DFT results

the gas-phase dissociative electron attachment e⁻ + OsO2Cl → OsOCl + O⁻ by PBE0-D3(BJ)//ωB97X-D3(BJ) (remark: not checked against measurements; includes a large, rough spin-orbit shift) -> 0 K thermochemical limit for the reaction 4.53 eV
gas-phase dissociative electron attachment e⁻ + B(vinyl)2 → B(vinyl)⁻ + C2H3 by CCSD(T)//ωB97X-D3(BJ) (remark: not checked against measurements) -> 0 K thermochemical limit for the reaction 3.29 eV